Computed values

compound & symmetry & case & method & bulk modulus [GPa] & measured \\
\hline
ScIr$_{2}$ & Cmmm & - & r2SCAN & 218 & - \\
InTi$_{2}$S$_{4}$ & Fd-3m & - & r2SCAN & 85 & - \\
RbW$_{4}$O$_{12}$ & Im-3m & - & r2SCAN & 247 & - \\
VNi$_{9}$In$_{2}$ & P4/mmm & - & r2SCAN & 182 & - \\
NiAs-type BeSe & - & - & r2SCAN & 93 & BeSe (F-43m): bulk modulus = 92.2 GPa \\
AlGeTe & R-3m & - & r²SCAN+rVV10 & 32 & - \\
MAX-phase Cr$_{2}$GeC & - & no spin & r2SCAN & 218 & Cr2GeC (P63/mmc): bulk modulus = 169 GPa (anvil cell compression) \\
Ti$_{4}$GeN$_{3}$ & P6$_{3}$/mmc & - & r2SCAN & 225 & - \\